Computed values

Crystal; System; Method; Remark; in vacuo electronic energy contribution to the free energy of activation at 25 °C [kJ/mol]; Continuum solvation term of the activation Gibbs energy ΔG‡ at 25 °C [kJ/mol]; Contribution of the zero-point energy change to the free energy of activation at 25 °C [kJ/mol]; Thermal correction to ΔH‡ at 25 °C (ZPE not included) [kJ/mol]; Entropic contribution (−TΔS‡) to the Gibbs free energy of activation at 25 °C [kJ/mol]
aqueous cleavage of the Si-N bond of Si(SiH3)2(NH2)-NHSiH3 (a cluster model of silicon-rich nitride) by acid hydrolysis with H3O⁺; associative pathway, 3 additional explicit waters, etchant concentration 1 mol/L; ωB97M-V/SMD//B3LYP-D4; "this method missed its lab check; ωB97M-V's Si-N barriers are far below those from measured etch rates"; 50.4; -22.7; -3.1; -6.4; 13.0
Si–O cleavage reaction Si(CH3)3–OSiH3 + HF + HCl in water (cluster model of low-k OSG); microsolvated by 3 additional H2O, c(preassociated etchant) = 1 mol/L, direct path without an adduct; ωB97M-V/SMD//B3LYP-D4; this method missed its lab check; 7.1; 14.5; 6.0; 1.7; 50.5
Si–O bond cleavage in Si(OH)2F-OSiH3 (SiO2 cluster model) by HF with H3PO4 in aqueous solution; associative route in 1 M pre-associated etchant with 3 extra explicit solvent waters; ωB97M-V/SMD//B3LYP-D4; this method missed its lab check; -85.1; 59.8; 11.6; -3.8; 63.4
aq. Br2 oxidation of InCl2(H2O)-SbH2 (In-Sb bond, InSb cluster model); one-step oxidation, [etchant] = 1 M, 3 extra explicit H2O; ωB97M-V/SMD//B3LYP-D4; "this method missed its lab check; rough, as its top isn't a saddle; B3LYP-D4 and ωB97M-V disagree, so the saddle may be misplaced; the metal has fewer neighbors than in many solids, so may react far more easily than its film; the metal may hold too few waters; ωB97M-V's barriers on metals are below measured ones"; -33.6; 10.9; 5.9; -0.8; 61.3
Si–N bond cleavage in the silicon nitride cluster model Si(NH2)2F-NHSiH3 by two HF molecules in aqueous solution; associative route in 1 M pre-associated etchant with 3 extra explicit solvent waters; ωB97M-V/SMD//B3LYP-D4; "this method missed its lab check; probably overstates the barrier, as another protonated group would leave first; ωB97M-V's Si-N barriers are far below those from measured etch rates"; 46.3; 19.8; -10.7; 0.8; -3.5
the aqueous cleavage of the Ge-O bond of Ge(OH)3-OGe(OH)3 (a cluster model of GeO2) by HF2⁻; 3 further explicit waters, etchant at 1 mol/L, associative path; ωB97M-V/SMD//B3LYP-D4; this method missed its lab check; 3.6; 7.9; 4.7; -3.5; 9.0
oxidation of the Si–H bond in the silicon cluster model SiH(SiH3)2–H by aqueous H2SO5; 3 additional explicit water molecules, 1 M preassociated etchant, single-step oxidation; ωB97M-V/SMD//B3LYP-D4; "this method missed its lab check; B3LYP-D4 and ωB97M-V disagree, so the saddle may be misplaced; probably too high, as this functional overestimates saddles with a long O-O bond"; 104.3; -2.5; -4.8; 2.8; 45.1
aqueous cleavage of the Si-O bond of SiF-O at a corner of the cage Si4O6, whose other corners bear H (a cluster model of SiO2) by acid hydrolysis with H3O⁺; associative pathway, 3 additional explicit waters, etchant concentration 1 mol/L; ωB97M-V/SMD//B3LYP-D4; "this method missed its lab check; probably too high, as the hydronium must stay beside the bond"; 10.3; -14.3; 9.4; -3.3; 61.7
hydrolysis of the Si–H bond of the silicon cluster model SiH(SiH3)2-H in water; 1 further explicit water, in pure water, direct path with no adduct; ωB97M-V/SMD//B3LYP-D4; this method missed its lab check; 134.3; -7.8; -1.7; -5.2; 44.8
Si-O scission by NH2O⁻(aq) in Si(CH3)3-OSi(OH)3 (silylated oxide/low-k cluster model); associative pathway, 3 additional explicit waters, etchant concentration 1 mol/L; ωB97M-V/SMD//B3LYP-D4; this method missed its lab check; 113.4; -10.4; -9.8; 2.1; -4.5
HF-induced splitting of the Si–N bond in a water-solvated silicon nitride cluster (Si(NH2)(OH)2-NH2); associative pathway, 3 additional explicit waters, etchant concentration 1 mol/L; ωB97M-V/SMD//B3LYP-D4; "this method missed its lab check; ωB97M-V's Si-N barriers are far below those from measured etch rates"; 52.0; -29.0; -0.3; -0.8; 2.1
silicon nitride Si-N hydrolysis (aqueous, H2PO4⁻-assisted, cluster model Si(NHSiH3)2(OH)-NHSiH3); associative pathway, 3 additional explicit waters, etchant concentration 1 mol/L; ωB97M-V/SMD//B3LYP-D4; "this method missed its lab check; ωB97M-V's Si-N barriers are far below those from measured etch rates"; -13.7; 23.6; 9.5; -0.5; 57.0
aqueous cleavage of the Hf-O bond of HfF3-OSi(OH)3 (a cluster model of a silicate of Hf) by acid hydrolysis with H3O⁺; hydrolysis in 1 M etchant with 3 extra explicit solvent waters; ωB97M-V/SMD//B3LYP-D4; "this method missed its lab check; the metal has fewer neighbors than in many solids, so may react far more easily than its film; the metal may hold too few waters; ωB97M-V's barriers on metals are below measured ones; forms with a further bridge, which can be much lower, were left out"; 49.4; -26.3; 1.1; -2.6; 6.7
aqueous GeH(OH)2-SiH3 + F⁻ reaction (Ge–Si cleavage, SiGe cluster model); associative pathway, 3 additional explicit waters, etchant concentration 1 mol/L; ωB97M-V/SMD//B3LYP-D4; "this method missed its lab check; ωB97M-V's barriers for Ge and SiGe are far above those from measured etch rates"; -36.4; 100.4; 8.3; -3.8; 62.5
the aqueous cleavage of the Si-Cl bond of Si(OSiH3)3-Cl (a cluster model of SiO2 with leftover Cl) by water; 3 further explicit waters, in pure water, direct path with no adduct; ωB97M-V/SMD//B3LYP-D4; this method missed its lab check; -10.0; 0.5; 5.8; 0.9; 49.1
the aqueous cleavage of the Ti-N bond of Ti(OH)3-NH2 (a cluster model of the oxidised surface of a nitride of Ti) by HF2⁻; 3 further explicit waters, etchant at 1 mol/L, a path on which the metal first binds the new group; ωB97M-V/SMD//B3LYP-D4; "this method missed its lab check; the metal has fewer neighbors than in many solids, so may react far more easily than its film; the metal may hold too few waters; ωB97M-V's barriers on metals are below measured ones"; 33.7; 2.4; -7.7; 1.1; -3.5
aqueous GeH2(SiH3)-SiH3 + F⁻ reaction (Ge–Si cleavage, SiGe cluster model); 3 additional explicit water molecules, 1 M etchant, direct pathway without adduct formation; ωB97M-V/SMD//B3LYP-D4; "this method missed its lab check; ωB97M-V's barriers for Ge and SiGe are far above those from measured etch rates"; 50.5; 62.0; 2.5; -0.1; 53.6
NH3-assisted hydrolysis of the Si–N bond in the silicon nitride cluster model Si(NHSiH3)3-NH2 in aqueous solution; associative pathway, 3 additional explicit waters, etchant concentration 1 mol/L; ωB97M-V/SMD//B3LYP-D4; "this method missed its lab check; ωB97M-V's Si-N barriers are far below those from measured etch rates"; 11.0; -15.2; 10.0; -5.3; 67.8
the aqueous cleavage of the Si-N bond of Si(NHSiH3)2(OH)-NHSiH3 (a cluster model of silicon nitride) by H2SO4; 3 further explicit waters, etchant at 1 mol/L, its parts already together, associative path; ωB97M-V/SMD//B3LYP-D4; "this method missed its lab check; ωB97M-V's Si-N barriers are far below those from measured etch rates"; -126.2; 67.2; 16.2; -1.9; 63.6
aqueous Si(OSiH3)F2-OSiH3 + F⁻ reaction (Si–O cleavage, SiO2 cluster model); associative pathway, 3 additional explicit waters, etchant concentration 1 mol/L; ωB97M-V/SMD//B3LYP-D4; this method missed its lab check; 106.6; -54.1; -8.6; -8.5; 21.4
aqueous Si(CH3)3-NHSiH3 + F⁻ reaction (Si–N cleavage, SiCN cluster model); 3 additional explicit water molecules, 1 M etchant, direct pathway without adduct formation; ωB97M-V/SMD//B3LYP-D4; "this method missed its lab check; ωB97M-V's Si-N barriers are far below those from measured etch rates"; 3.1; 46.0; -0.5; -1.6; 58.3
cleavage of the Si–O bond by aqueous OH⁻ in the Si(OH)3-OSiF3 cluster model of SiO2; associative pathway, 3 additional explicit waters, etchant concentration 1 mol/L; ωB97M-V/SMD//B3LYP-D4; this method missed its lab check; 49.7; 1.3; -4.0; -4.5; 9.9
aqueous cleavage of the Ge-Si bond of GeH-Si at a corner of a ten-atom cage cut from silicon and capped with H, as on a (111) face, with Si elsewhere (a cluster model of SiGe) by HF; 3 additional explicit water molecules, 1 M etchant, direct pathway without adduct formation; ωB97M-V/SMD//B3LYP-D4; "this method missed its lab check; ωB97M-V's barriers for Ge and SiGe are far above those from measured etch rates"; 197.7; -57.3; -3.8; 4.5; 42.9
aqueous reaction Si(OH)2NH(SiH2NH) (ring cluster model of silicon nitride) + HF2⁻ with Si–N cleavage at Si(OH)2-NH; associative pathway, 3 additional explicit waters, etchant concentration 1 mol/L; ωB97M-V/SMD//B3LYP-D4; "this method missed its lab check; ωB97M-V's Si-N barriers are far below those from measured etch rates"; -31.9; -3.1; 19.1; -2.6; 57.7
the aqueous cleavage of the Si-Si bond of Si(OH)F2-SiH3 (a cluster model of silicon) by water; 3 further explicit waters, in pure water, associative path; ωB97M-V/SMD//B3LYP-D4; this method missed its lab check; 124.4; -75.5; 0.9; -1.9; 45.6
wet-etch reaction in which aqueous F⁻ breaks the Ge-H bond of a GeH(SiH3)2-H cluster modeling SiGe; 3 additional explicit water molecules, 1 M etchant, direct pathway without adduct formation; ωB97M-V/SMD//B3LYP-D4; "this method missed its lab check; ωB97M-V's barriers for Ge and SiGe are far above those from measured etch rates"; 98.2; 38.0; -5.0; 1.0; 50.5
aqueous cleavage of the Si-O bond of Si(OH)2-O in the ring Si(OH)2O(SiH2O)4 (a cluster model of SiO2) by HF2⁻; associative pathway, 3 additional explicit waters, etchant concentration 1 mol/L; ωB97M-V/SMD//B3LYP-D4; this method missed its lab check; -98.4; 68.5; 13.3; -5.1; 68.9
cleavage of the Si–O bond by aqueous H2PO4⁻ in the Si(OSiH3)2F-OSiH3 cluster model of SiO2; associative pathway, 3 additional explicit waters, etchant concentration 1 mol/L; ωB97M-V/SMD//B3LYP-D4; this method missed its lab check; -115.3; 95.4; -0.2; -2.3; 64.9
aqueous oxidation of the Ge-Si bond of GeH2(SiH3)-SiH3 (a cluster model of SiGe) by peracetic acid with HF; 3 additional explicit water molecules, 1 M preassociated etchant, single-step oxidation; ωB97M-V/SMD//B3LYP-D4; "this method missed its lab check; ωB97M-V's barriers for Ge and SiGe are far above those from measured etch rates"; 83.7; -19.9; -1.9; 2.2; 46.9
the aqueous cleavage of the Si-O bond of Si(CH2SiH3)(OH)2-OSiH3 (a cluster model of a low-k film or a silane's monolayer) by water; 3 further explicit waters, in pure water, associative path; ωB97M-V/SMD//B3LYP-D4; this method missed its lab check; 24.3; 10.0; 15.0; -6.2; 59.1
the aqueous cleavage of the Si-O bond of SiF3-OPO(OH)2 (a cluster model of phosphosilicate glass) by HF with H3O⁺; 3 further explicit waters, etchant at 1 mol/L, its parts already together, associative path; ωB97M-V/SMD//B3LYP-D4; this method missed its lab check; 53.5; -19.1; -6.1; -1.1; 1.2
the aqueous cleavage of the Ga-O bond of Ga(OH)2(H2O)-OGa(OH)2(H2O) (a cluster model of Ga2O3) by water (helped by NH3); 3 further explicit waters, etchant at 1 mol/L, hydrolysis; ωB97M-V/SMD//B3LYP-D4; "this method missed its lab check; the metal has fewer neighbors than in many solids, so may react far more easily than its film; the metal may hold too few waters; ωB97M-V's barriers on metals are below measured ones; forms with a further bridge, which can be much lower, were left out"; 31.1; -1.7; -0.7; -3.3; 6.4